We ran SCAN+rVV10 on the TaMo3(1 0 1) surface (P4/nmm) (9.2 Å thin film) and found that its calculated bandgap energy is 0.0 eV.